WO(CH3O)Cl3 + CH3OH → WO(CH3O)2Cl2 + HCl (gas-phase protonolysis) was studied in ωB97M-V//ωB97X-D3(BJ), where its Eckart tunnelling factor κ at 100 °C for the highest TS equals 1, its Eckart tunnelling factor κ at 200 °C for the highest TS equals 1, its Eckart tunnelling factor κ at 300 °C for the highest TS equals 1 and its Eckart tunnelling factor κ at 400 °C for the highest TS equals 1.

Within ωB97M-V//ωB97X-D3(BJ), the gas-phase ligand exchange SiF4 + SiCl4 → SiClF3 + SiCl3F is found to have an Eckart tunnelling factor κ at 100 °C for the highest TS of 1, an Eckart tunnelling factor κ at 200 °C for the highest TS of 1, an Eckart tunnelling factor κ at 300 °C for the highest TS of 1 and an Eckart tunnelling factor κ at 400 °C for the highest TS of 1.

Within ωB97M-V//ωB97X-D3(BJ), the gas-phase protolysis GeH3F + HF → GeH2F2 + H2 is found to have an Eckart tunnelling factor κ at 100 °C for the highest TS of 2.4, an Eckart tunnelling factor κ at 200 °C for the highest TS of 1.7, an Eckart tunnelling factor κ at 300 °C for the highest TS of 1.4 and an Eckart tunnelling factor κ at 400 °C for the highest TS of 1.3.

the gas-phase abstraction Ru(MeCp)2 + NH2 → Ru(cyclo[C(CH2)CHCHCHCH])(MeCp) + NH3 was studied in ωB97M-V//ωB97X-D3(BJ), where its Eckart tunnelling factor κ at 100 °C for the highest TS equals 9.1, its Eckart tunnelling factor κ at 200 °C for the highest TS equals 3.8, its Eckart tunnelling factor κ at 300 °C for the highest TS equals 2.5 and its Eckart tunnelling factor κ at 400 °C for the highest TS equals 1.9.

the gas-phase ligand-exchange reaction ReF6 + SiH(CH3)3 → ReHF5 + SiF(CH3)3 was studied in ωB97M-V//ωB97X-D3(BJ), where its Eckart tunnelling factor κ at 100 °C for the highest TS equals 1, its Eckart tunnelling factor κ at 200 °C for the highest TS equals 1, its Eckart tunnelling factor κ at 300 °C for the highest TS equals 1 and its Eckart tunnelling factor κ at 400 °C for the highest TS equals 1.

Within ωB97M-V//ωB97X-D3(BJ), Pt(CH3)(OH)(CO)2 + H2O → Pt(OH)2(CO)2 + CH4 (gas-phase protonolysis) is found to have an Eckart tunnelling factor κ at 100 °C for the highest TS of 11, an Eckart tunnelling factor κ at 200 °C for the highest TS of 3.4, an Eckart tunnelling factor κ at 300 °C for the highest TS of 2.2 and an Eckart tunnelling factor κ at 400 °C for the highest TS of 1.7.

the gas-phase protolysis Co(EtCp)2 + HCl → Co(EtCp)Cl + EtCpH (EtCpH: 1-ethylcyclopentadiene) was studied in ωB97M-V//ωB97X-D3(BJ), where its Eckart tunnelling factor for the highest TS, 100 °C, quartet pathway equals 1, its Eckart tunnelling factor for the highest TS, 200 °C, quartet pathway equals 1, its Eckart tunnelling factor for the highest TS, 300 °C, quartet pathway equals 1 and its Eckart tunnelling factor for the highest TS, 400 °C, quartet pathway equals 1.

Within ωB97M-V//ωB97X-D3(BJ), Ta(CH3)3Cl2 + HCOOH → Ta(HCOO)(CH3)3Cl + HCl (gas-phase protonolysis) is found to have an Eckart tunnelling factor κ at 100 °C for the highest TS of 1, an Eckart tunnelling factor κ at 200 °C for the highest TS of 1, an Eckart tunnelling factor κ at 300 °C for the highest TS of 1 and an Eckart tunnelling factor κ at 400 °C for the highest TS of 1.

the gas-phase reaction MoCp2 + SiH(OSiH3)3 → MoH(Si(OSiH3)3)Cp2 (second reactant: a molecular model of a hydride; surface modeled: silica) was studied in ωB97M-V//ωB97X-D3(BJ) (remark: spin-contaminated), where its Eckart κ(T) at T = 100 °C for the highest TS of the reaction on the singlet surface equals 1, its Eckart κ(T) at T = 200 °C for the highest TS of the reaction on the singlet surface equals 1, its Eckart κ(T) at T = 300 °C for the highest TS of the reaction on the singlet surface equals 1 and its Eckart κ(T) at T = 400 °C for the highest TS of the reaction on the singlet surface equals 1.

the vapor-phase conversion of Ti(CH3)Cl3 to Ti(CH3N(CH3)NH)Cl3 by protonolysis with (CH3)2NNH2 (byproduct CH4) was studied in ωB97M-V//ωB97X-D3(BJ), where its Eckart tunnelling factor κ at 100 °C for the highest TS equals 3.9, its Eckart tunnelling factor κ at 200 °C for the highest TS equals 2.2, its Eckart tunnelling factor κ at 300 °C for the highest TS equals 1.7 and its Eckart tunnelling factor κ at 400 °C for the highest TS equals 1.5.

Within ωB97M-V//ωB97X-D3(BJ) (ωB97X-V for some structures), the gas-phase ligand exchange WOF4 + SiH3N(CH3)2 → WO(N(CH3)2)F3 + SiH3F is found to have an Eckart tunnelling factor κ at 100 °C for the highest TS of 1, an Eckart tunnelling factor κ at 200 °C for the highest TS of 1, an Eckart tunnelling factor κ at 300 °C for the highest TS of 1 and an Eckart tunnelling factor κ at 400 °C for the highest TS of 1.

the gas-phase silylation Ir(hfac)(CO)2 + SiH4 → Ir(SiH3)(CO)2 + Hhfac (Hhfac: hexafluoroacetylacetone (enol), hfac: hexafluoroacetylacetonate) was studied in ωB97M-V//ωB97X-D3(BJ), where its Eckart tunnelling factor κ at 100 °C for the highest TS equals 1, its Eckart tunnelling factor κ at 200 °C for the highest TS equals 1, its Eckart tunnelling factor κ at 300 °C for the highest TS equals 1 and its Eckart tunnelling factor κ at 400 °C for the highest TS equals 1.

Within ωB97M-V//ωB97X-D3(BJ), SiH(CH3)2(OH) + H2O → SiH(CH3)(OH)2 + CH4 (gas-phase protonolysis) is found to have an Eckart tunnelling factor κ at 100 °C for the highest TS of 4.4, an Eckart tunnelling factor κ at 200 °C for the highest TS of 2.3, an Eckart tunnelling factor κ at 300 °C for the highest TS of 1.7 and an Eckart tunnelling factor κ at 400 °C for the highest TS of 1.5.

the gas-phase oxidative addition Ru(PF3)4 + CH4 → RuH(CH3)(PF3)4 was studied in ωB97M-V//ωB97X-D3(BJ), where its Eckart tunnelling factor κ at 100 °C for the highest TS equals 1.7, its Eckart tunnelling factor κ at 200 °C for the highest TS equals 1.4, its Eckart tunnelling factor κ at 300 °C for the highest TS equals 1.3 and its Eckart tunnelling factor κ at 400 °C for the highest TS equals 1.2.

the gas-phase protolysis RhClI2 + HI → RhI3 + HCl was studied in ωB97M-V//ωB97X-D3(BJ), where its Eckart tunnelling factor κ at 100 °C for the highest TS equals 1, its Eckart tunnelling factor κ at 200 °C for the highest TS equals 1, its Eckart tunnelling factor κ at 300 °C for the highest TS equals 1 and its Eckart tunnelling factor κ at 400 °C for the highest TS equals 1.

Within ωB97M-V//ωB97X-D3(BJ), the gas-phase protolysis TaI5 + (CH3)2NNH2 → Ta(CH3N(CH3)NH)I4 + HI is found to have an Eckart tunnelling factor κ at 100 °C for the highest TS of 1, an Eckart tunnelling factor κ at 200 °C for the highest TS of 1, an Eckart tunnelling factor κ at 300 °C for the highest TS of 1 and an Eckart tunnelling factor κ at 400 °C for the highest TS of 1.

the gas-phase silylation Rh(MeCp)(chd) + SiH4 → Rh(SiH3)(chd) + MeCpH (MeCpH: 1-methylcyclopentadiene, chd: 1,3-cyclohexadiene) was studied in ωB97M-V//ωB97X-D3(BJ), where its Eckart tunnelling factor κ at 100 °C for the highest TS equals 1, its Eckart tunnelling factor κ at 200 °C for the highest TS equals 1, its Eckart tunnelling factor κ at 300 °C for the highest TS equals 1 and its Eckart tunnelling factor κ at 400 °C for the highest TS equals 1.

the gas-phase reaction MoH2Cp2 + Si(CH3)(OSiH3)3 → MoH2(CH3)Cp + Si(OSiH3)3(cyclo[CHCHCHCHCH]) (second reactant: a molecular model of a methyl; surface modeled: a low-k organosilicate) was studied in ωB97M-V//ωB97X-D3(BJ), where its Eckart tunnelling factor κ at 100 °C for the highest TS equals 1, its Eckart tunnelling factor κ at 200 °C for the highest TS equals 1, its Eckart tunnelling factor κ at 300 °C for the highest TS equals 1 and its Eckart tunnelling factor κ at 400 °C for the highest TS equals 1.

Within ωB97M-V//ωB97X-D3(BJ), the vapor-phase conversion of Ga(CH3)3 to Ga(CH3N(CH3)NH)(CH3)2 by protonolysis with (CH3)2NNH2 (byproduct CH4) is found to have an Eckart tunnelling factor κ at 100 °C for the highest TS of 6.4, an Eckart tunnelling factor κ at 200 °C for the highest TS of 2.9, an Eckart tunnelling factor κ at 300 °C for the highest TS of 2 and an Eckart tunnelling factor κ at 400 °C for the highest TS of 1.6.

the gas-phase ligand-exchange reaction SiF2(CH2CH3)2 + Zn(C2H5)2 → SiF(CH2CH3)3 + Zn(C2H5)F was studied in ωB97M-V//ωB97X-D3(BJ), where its Eckart tunnelling factor κ at 100 °C for the highest TS equals 1, its Eckart tunnelling factor κ at 200 °C for the highest TS equals 1, its Eckart tunnelling factor κ at 300 °C for the highest TS equals 1 and its Eckart tunnelling factor κ at 400 °C for the highest TS equals 1.

Within ωB97M-V//ωB97X-D3(BJ), the gas-phase silylation Ti(N(CH3)2)2Cl2 + Si2H6 → Ti(N(CH3)2)2(SiH3)Cl + SiH3Cl is found to have an Eckart tunnelling factor κ at 100 °C for the highest TS of 1, an Eckart tunnelling factor κ at 200 °C for the highest TS of 1, an Eckart tunnelling factor κ at 300 °C for the highest TS of 1 and an Eckart tunnelling factor κ at 400 °C for the highest TS of 1.

Within ωB97M-V//ωB97X-D3(BJ), the gas-phase protolysis Rh(CH2CHCH2)3 + CH3C(O)OH → Rh(CH2CHCH2)2(CH3C(O)O) + CH3CHCH2 is found to have an Eckart tunnelling factor κ at 100 °C for the highest TS of 3.9, an Eckart tunnelling factor κ at 200 °C for the highest TS of 2.2, an Eckart tunnelling factor κ at 300 °C for the highest TS of 1.7 and an Eckart tunnelling factor κ at 400 °C for the highest TS of 1.5.

the gas-phase protolysis BBr3 + CH3C(O)OH → BBr2OC(CH3)(O) + HBr was studied in ωB97M-V//ωB97X-D3(BJ), where its Eckart tunnelling factor κ at 100 °C for the highest TS equals 1, its Eckart tunnelling factor κ at 200 °C for the highest TS equals 1, its Eckart tunnelling factor κ at 300 °C for the highest TS equals 1 and its Eckart tunnelling factor κ at 400 °C for the highest TS equals 1.

the gas-phase protolysis NbCp(CO)4 + HCOOH → Nb(HCOO)(CO)4 + CpH was studied in ωB97M-V//ωB97X-D3(BJ), where its Eckart tunnelling factor κ at 100 °C for the highest TS equals 4.3, its Eckart tunnelling factor κ at 200 °C for the highest TS equals 2.3, its Eckart tunnelling factor κ at 300 °C for the highest TS equals 1.7 and its Eckart tunnelling factor κ at 400 °C for the highest TS equals 1.5.

Within ωB97M-V//ωB97X-D3(BJ), the ligand-exchange reaction SiH(CH3)2(N(CH3)2) + SiH4 → SiH2(CH3)(N(CH3)2) + SiH3CH3 in the gas phase is found to have an Eckart tunnelling factor κ at 100 °C for the highest TS of 1.1, an Eckart tunnelling factor κ at 200 °C for the highest TS of 1.1, an Eckart tunnelling factor κ at 300 °C for the highest TS of 1.1 and an Eckart tunnelling factor κ at 400 °C for the highest TS of 1.

the gas-phase oxidative addition Pt(CH3)2(CO)2 + HBr → PtH(CH3)2Br(CO)2 was studied in ωB97M-V//ωB97X-D3(BJ), where its Eckart tunnelling factor κ at 100 °C for the highest TS equals 1.2, its Eckart tunnelling factor κ at 200 °C for the highest TS equals 1.1, its Eckart tunnelling factor κ at 300 °C for the highest TS equals 1.1 and its Eckart tunnelling factor κ at 400 °C for the highest TS equals 1.1.

Within ωB97M-V//ωB97X-D3(BJ), the gas-phase protolysis Cu(dmap)2 + HN(CH3)2 → Cu(N(CH3)2)(dmap) + Hdmap (Hdmap: 1-dimethylamino-2-propanol, dmap: 1-dimethylamino-2-propoxide) is found to have an Eckart tunnelling factor κ at 100 °C for the highest TS of 1, an Eckart tunnelling factor κ at 200 °C for the highest TS of 1, an Eckart tunnelling factor κ at 300 °C for the highest TS of 1 and an Eckart tunnelling factor κ at 400 °C for the highest TS of 1.

Within ωB97M-V//ωB97X-D3(BJ), the gas-phase silylation Hf(N(CH3)2)3Cp + Si2H6 → Hf(N(CH3)2)2(SiH3)Cp + SiH3N(CH3)2 is found to have an Eckart tunnelling factor κ at 100 °C for the highest TS of 1, an Eckart tunnelling factor κ at 200 °C for the highest TS of 1, an Eckart tunnelling factor κ at 300 °C for the highest TS of 1 and an Eckart tunnelling factor κ at 400 °C for the highest TS of 1.

the gas-phase ligand exchange Ir(Me-amd)(CO)2 + Si2H6 → IrH(CO)2 + CH3NC(CH3)N(CH3)SiH2SiH3 (Me-amd: N,N'-dimethylacetamidinate) was studied in ωB97M-V//ωB97X-D3(BJ), where its Eckart tunnelling factor κ at 100 °C for the highest TS equals 1, its Eckart tunnelling factor κ at 200 °C for the highest TS equals 1, its Eckart tunnelling factor κ at 300 °C for the highest TS equals 1 and its Eckart tunnelling factor κ at 400 °C for the highest TS equals 1.

Within ωB97M-V//ωB97X-D3(BJ), the gas-phase ligand-exchange reaction WH(O)2Cl + AlH3 → WH2(O)2 + AlH2Cl is found to have an Eckart tunnelling factor κ at 100 °C for the highest TS of 1, an Eckart tunnelling factor κ at 200 °C for the highest TS of 1, an Eckart tunnelling factor κ at 300 °C for the highest TS of 1 and an Eckart tunnelling factor κ at 400 °C for the highest TS of 1.

Within ωB97M-V//ωB97X-D3(BJ), the gas-phase addition WOF4 + SiH3N(CH3)2 → W(N(CH3)2)(SiH3O)F4 is found to have an Eckart tunnelling factor κ at 100 °C for the highest TS of 1, an Eckart tunnelling factor κ at 200 °C for the highest TS of 1, an Eckart tunnelling factor κ at 300 °C for the highest TS of 1 and an Eckart tunnelling factor κ at 400 °C for the highest TS of 1.

Within ωB97M-V//ωB97X-D3(BJ), the gas-phase ligand exchange Ir(hfac)(CO)2 + Al(CH3)3 → Ir(CH3)(CO)2 + Al(hfac)(CH3)2 (hfac: hexafluoroacetylacetonate) is found to have an Eckart tunnelling factor κ at 100 °C for the highest TS of 1, an Eckart tunnelling factor κ at 200 °C for the highest TS of 1, an Eckart tunnelling factor κ at 300 °C for the highest TS of 1 and an Eckart tunnelling factor κ at 400 °C for the highest TS of 1.